ionizing collision of an electron with a free AlFI molecule producing AlF + I⁺ + 2e; CCSD(T)//ωB97X-D3(BJ) (remark: not checked against measurements); reaction threshold energy from thermochemistry at 0 K 11.63 eV
P21/c-phase ZrO2 doped with niobium (12.5% of cation sites), charge-balanced by cation vacancies (3.12% of cation sites), zero external stress, random alloy modelled by one Zr27Nb4O64 SQS; r²SCAN+rVV10; average Born effective charge of Nb 6.05 e; average Born effective charge of Zr 5.36 e; average Born effective charge of O -2.64 e
hydrolytic cleavage of the silicon–oxygen bond of the SiO2 model compound Si(OH)F2-OSi(OH)3 by H3O⁺ in aqueous acid, associative attack at 1 molar etchant, with 3 more water molecules included explicitly; PBE0-D3(BJ)/SMD//B3LYP-D4 (remark: this method missed its lab check; probably too high, as the hydronium must stay beside the bond); relative Gibbs energy of intermediate 3 (adduct, 25 °C, separated reactants = 0) 59.3 kJ mol⁻¹; ΔG(TS4) vs. separated reactants (Si–O cleavage, 25 °C) 69.7 kJ mol⁻¹; product-complex free energy at 25 °C, referenced to the free reactants 37.0 kJ mol⁻¹
ruthenium aluminide in Pm-3m, free-standing (111) slab, 0.78 nm thick,, conduction along [10-1] at 300 K, ordered array of 6.5 oxygen adatoms per nm² on the upper face of 9 atomic layers ending in aluminum on both sides; PBEsol on rescaled r²SCAN geometries (remark: not checked against measurements); ballistic conductance per width G/W at -0.2 eV relative to the Fermi level 5.07 G₀/nm; ballistic conductance per width G/W at -0.1 eV relative to the Fermi level 4.14 G₀/nm; ballistic conductance per width G/W at +0.1 eV relative to the Fermi level 4.51 G₀/nm; ballistic conductance per width G/W at +0.2 eV relative to the Fermi level 5.21 G₀/nm
diamond cubic silicon, complex of Sb on a lattice site and N in an interstitial position, charge +2, Cs symmetry, local vibrational mode: the 2nd highest of 2; r²SCAN; harmonic wavenumber ν̃ 841 cm-1; harmonic frequency calculated in the 64-atom host supercell with one k-point 854 cm-1; harmonic LVM frequency (defect nitrogen as ¹⁵N instead of ¹⁴N) 819 cm-1
CoCp(CO)2 adsorbed on fluorinated α-Al2O3(0001), with 15.3 bridging F per nm², molecular adsorption, coverage 0.73 nm⁻²; r²SCAN+rVV10; surface distortion energy 0.01 eV; E_def(adsorbate) 0.00 eV; interaction term of the adsorption energy, with adsorbate and surface in their deformed geometries -0.49 eV; nonlocal correlation contribution to the adsorption energy (dispersion) -0.36 eV
amorphous In-Ga-Zn-O (In:Ga:Zn = 1:2:1), Ga atom (bonded to 4 O; 3.34 Å from the defect) at interstitial H (charge -1; as a hydroxyl; nearest metals Ga at 2.4 Å, In at 2.5 Å, Ga at 3.0 Å, In at 3.3 Å and Ga at 3.3 Å); LAK on r²SCAN geometries (remark: such values missed their lab check; a learned potential made the glass; metals trap two of the electrons, and in HSE06 such forms are almost never as stable as charge +1; includes a lasting rearrangement of the glass); ⁷¹Ga quadrupolar coupling constant C_Q 14.7 MHz
a-HfO2 (6.7 OH/nm²), reaction OH* + PhCOOH → C7H5O2* + H2O (PhCOOH = benzoic acid), 1.19 nm² periodic slab, gas held at 10 Pa; transition-state theory on HSE06-D3(BJ)//r²SCAN+rVV10 (remark: r2SCAN+rVV10 missed its lab check on sticking probabilities; no saddle was found; one patch of a glass that a learned potential made; other bonds change too; the product can fall back, so it assumes a further step that takes 1 s; with estimated vibrations); log10 of the site-normalised net rate (s⁻¹) at 150 °C, parallel reactions not considered -1.4; log10 of the site-normalised net rate (s⁻¹) at 250 °C, parallel reactions not considered -0.8; log10 of the site-normalised net rate (s⁻¹) at 350 °C, parallel reactions not considered 1.3; log10 of the site-normalised net rate (s⁻¹) at 450 °C, parallel reactions not considered 1.5
Y3NiAl3Ge2 (yttrium nickel aluminum germanide) in P-62m, crystal structure from r2SCAN; r²SCAN with spin–orbit coupling + Boltzmann transport with a constant mean free path (remark: the same calculation in r2SCAN missed its lab check; a component's sign depends on the scattering that is assumed); ordinary Hall coefficient R_0 at 295 K in a weak field parallel to a (negative for electron-like carriers) -0.550 ×10⁻¹⁰ m³/C; 295 K low-field ordinary Hall coefficient (B along c, electrons negative, holes positive) -0.797 ×10⁻¹⁰ m³/C; directional mean of the ordinary Hall coefficient for ω_cτ ≪ 1 at 295 K (R_H < 0 for electrons) -0.632 ×10⁻¹⁰ m³/C
β-silicon nitride, Ti in an interstitial position, charge +1, spin 3/2, about S6 symmetry, nucleus: Si with 4 N at 1.73 to 1.74 Å, 4.53 Å from the atom with the most spin, mean of 6 alike; HSE06; N↑ − N↓ in the atom's Voronoi cell 0.003 electrons; p-orbital spin population in the atom's PAW sphere 0.001 electrons; d-projected spin magnetization within the atom's PAW sphere 0.001 electrons
bare Cu(111), ordered monolayer of the thiol C11H22S (R-SH → RS* + ½ H2, R = undec-10-enyl), 4.55 molecules per nm², 1 per cell; rev-vdW-DF2 (remark: without the metal adatoms that real thiolates bind); number of gauche defects in the tails 0 per cell; ⟨N_bonds⟩ (molecule–surface) 2 per molecule; mean molecule–substrate sulfur–copper bond distance 2.29 Å
bare W(100), one impact of a neutral 15 eV He atom, incident along the normal, on a line that passes 1.45 Å from W at the top and 1.35 Å from W 1.5 Å below the top, slab at 0 K; r²SCAN molecular dynamics (remark: one trajectory, not a mean); peak depth of the impinging He relative to the slab's highest atom (negative on the vacuum side) 6.83 Å; closest-approach distance r_min of the projectile to any tungsten atom 1.22 Å; max. recoil KE of any W slab atom 1.07 eV
neutral Be atom interacting with a neutral Ge atom in vacuum, lowest electronic state found, positive when Ge carries the partial positive charge; scalar-relativistic r²SCAN; dipole moment at a separation of 0.35 Å -1.01 D; dipole moment at a separation of 0.4 Å -1.29 D; dipole moment at a separation of 0.45 Å -1.49 D; dipole moment at a separation of 0.5 Å -1.37 D; dipole moment at a separation of 0.6 Å -0.76 D; dipole moment at a separation of 0.7 Å -0.49 D
gas-phase DEA process e⁻ + Hf(OH) → Hf + OH⁻; CCSD(T)//ωB97X-D3(BJ) (remark: not checked against measurements; an atom's spin-orbit lowering may be too small); reaction threshold energy from thermochemistry at 0 K 3.96 eV
gaseous Al(allyl)Me2, name: (allyl)dimethylaluminium; B2GP-PLYP-D3(BJ)//ωB97X-D3(BJ) (remark: not checked against measurements; the ion is at best metastable); adiabatic electron affinity (AEA) -0.10 eV; VDE of the anion 0.86 eV
molybdenum disilicide in I4/mmm, 1/2[1-11](110) slip, interlayer gap 2.25 Å at the cut, equibiaxial tensile strain of 2% within the slip plane; r²SCAN (remark: not checked against measurements); unstable SFE with out-of-plane relaxation only 2394 mJ/m²; fractional slip displacement at the energy maximum, relaxed only along the plane normal 0.27; maximum restoring stress, relaxation along the plane normal only 31.33 GPa
gaseous SiMe2(NC4H8), name: dimethyl(pyrrolidino)silicon; ωB97X-D3(BJ); zero point energy (ZPE) 5.296 eV
AlN in P63mc, Si on Al's site at the threading screw (c-type) dislocation, Burgers vector [0001], line along [0001], lowest core structure found, one defect per 10.0 Å of line; r²SCAN (remark: this method missed its lab check in Si); segregation energy to the dislocation for charge state +1, sign chosen so that positive means attraction 0.73 eV
gas-phase reaction Al(N(CH3)2)2(EtCp) → Al(cyclo[C(CHCH3)CHCHCHCH])(N(CH3)2) + HN(CH3)2; RPBE//PBE0-D3(BJ) (remark: the same calculation in ωB97M-V missed its lab check on main-group barriers; the saddle lies below the separated products); activation enthalpy ΔH‡ at 298 K, one step 124.3 kJ mol⁻¹
gaseous AlMeCl2⁻, doublet, anion of: dichloro(methyl)aluminium; ωB97X-D3(BJ); Al–C distance 1.991 Å; central atom–ligand distance d(Al–Cl) 2.218 Å; angle C-Al-Cl 108 degrees; chlorine–aluminum–chlorine angle 107 degrees
zinc-blende Ge0.5Si0.5 in F-43m, Si-site Ta, 1×10²⁰ cm⁻³ of off-center tantalum in the +1 charge state, interstitial-like with an adjacent vacancy, ordered host model, no scattering by free electrons or holes; HSE06 (partly with r²SCAN force constants) + T-matrix and Boltzmann transport (remark: the same calculation in r2SCAN missed its lab check on dopants that give free carriers; from a small supercell, whose images affect the defect strongly; the real, disordered material conducts heat much less well); lattice thermal conductivity (T = 300 K, boundary mean free path Λ_b = 20 nm) 5.70 W m⁻¹ K⁻¹; lattice thermal conductivity (T = 300 K, boundary mean free path Λ_b = 100 nm) 9.15 W m⁻¹ K⁻¹; lattice thermal conductivity (T = 300 K, boundary mean free path Λ_b = 1000 nm) 14.6 W m⁻¹ K⁻¹
splitting of adsorbed Ta(NH)F4 into adsorbed TaNF4 and one hydrogen adatom on the nitrogen-terminated (10-11) plane of epsilon-phase TaN; optB88-vdW//rev-vdW-DF2 (remark: the same calculation in rev-vdW-DF2 missed its lab check); transition-state energy relative to the adsorbed reactant 0.99 eV
titanium diboride in P6/mmm, diffusion of interstitial Cu; r²SCAN; QTAIM (Bader) net atomic charge of Cu at the saddle point -0.32 e; magnetic moment of Cu at the transition state 0.0 Bohr magnetons; relaxation volume at the saddle point 17.2 Å3; closest Cu-B contact in the saddle-point configuration 1.97 Å; closest Cu-Ti contact in the saddle-point configuration 2.01 Å
hydroxylated m-ZrO2(-111) slab with 4.5 bridge-bonded OH per nm² of surface, C atom (in C2F3O2; bonded to 2 O and C) of reacted CF3COOH (split into C2F3O2 (on Zr) and H (on O)), θ = 0.75 nm⁻²; PBEsol ΔSCF on r²SCAN+rVV10 geometries (remark: not checked against measurements; other products may be lower; less sure, as electrons probably drifted into a level that the hole pulls down); BE(C 1s) − BE(C 1s, C bonded to 2 O and C in CF3COOH gas) -2.46 eV
amorphous In-Ga oxide (In:Ga = 1:1), O atom (bonded to 3 In and 1 Ga at 1.91 to 2.27 Å), defect-free, quenched sample 2; r²SCAN with semicore states (remark: such values missed their lab check; a learned potential made the glass); ¹⁷O QCC (C_Q) -0.96 MHz
clean Si0.75Ge0.25(001)-2×1, band of the umbrella of GeH3 bonded to Si (one mode per cell) at the reacting site after the step GeH4(g) → GeH3* + H* (at the two atoms of one dimer (bare Si and bare Si)), lateral cell size 2.4 nm²; r²SCAN+rVV10 (remark: not checked against measurements; this method's intensities are noisy on Si and Ge, and weak ones by twofold or more; the product may have lower forms); integrated IR absorption intensity per cell, polarised along the surface normal 86 km/mol
amorphous In-Ga-Zn oxide (In:Ga:Zn = 2:1:1), O atom (neighbours Zn at 2.01 Å (which has 4 O), In at 2.17 Å (5 O), In at 2.19 Å (5 O), In at 2.42 Å (5 O); 2.49 Å from the defect) at an O vacancy holding two H (charge 0; as two H on metals; the missing O was bonded to 2 In and 2 Zn; nearest metals Zn at 2.0 Å, In at 2.1 Å, In at 2.2 Å, Zn at 2.5 Å and Zn at 3.4 Å); r²SCAN (remark: such values missed their lab check; a learned potential made the glass); ¹⁷O QCC (C_Q) 2.44 MHz; asymmetry η_Q of the quadrupole coupling tensor 0.83
a-InGaZnO4 (low density, 5.53 g/cc), O atom (bonded to 1 In and 3 Zn; 3.59 Å from the defect) at interstitial H (charge -1; as a hydroxyl; nearest metals Zn at 2.5 Å, Zn at 2.5 Å, Zn at 2.7 Å, Zn at 3.2 Å and Zn at 3.6 Å); r²SCAN (remark: not checked against measurements; a learned potential made the glass; it may ionize in a larger cell; metals trap two of the electrons, and in HSE06 such forms are almost never as stable as charge +1; includes a lasting rearrangement of the glass; without the cell's charged background, about 0.2 eV higher per unit of positive charge; with the core hole its sign may differ); O 1s binding energy shift in the initial-state approximation, relative to the O mean in the pristine film -0.18 eV; O 1s binding energy shift in the initial-state approximation, relative to the same atom without the defect -0.17 eV
elementary step CHCHCHCCHC* + * → CCHCHCCHC* + H* on Rh(111); r²SCAN+rVV10//rev-vdW-DF2 (remark: the same calculation in rev-vdW-DF2 missed its lab check; the slab's lower magnetic state isn't used); transition-state energy relative to the adsorbed reactant 0.31 eV
the gas-phase reaction [In(tBu)3]2 → 2 In(tBu)3; r²SCAN-D4//PBE0-D3(BJ) (remark: the dimer is a loose pair); dissociation enthalpy ΔH at 298 K 39.3 kJ mol⁻¹
a-SiO2 (1 OH per 6 Si, Si36O75H6 supercell), reaction Si-OH + H2 → Si-H + H2O of one molecule with one Si-OH bond, at one 1.61 Å bond picked as typical, with the attacked Si bonded to 4 O, and the leaving O to 1 H and 1 Si at an angle of 127° to the bond, with the molecule beside it, before it reacts; r²SCAN+rVV10 (remark: the glass is a bond-switching model); Bader atomic charge Q of the attacked silicon centre 3.26 e; net Bader charge on the departing O -1.48 e; Bader charge on the attacking H atom of the molecule 0.02 e; Bader charge on the transferred H atom -0.01 e
CH3CH2C* → CH3CHC* + H* on Co/Si-terminated CoSi(100); optB88-vdW//rev-vdW-DF2 (remark: the same calculation in rev-vdW-DF2 missed its lab check); transition-state energy relative to the adsorbed reactant 0.78 eV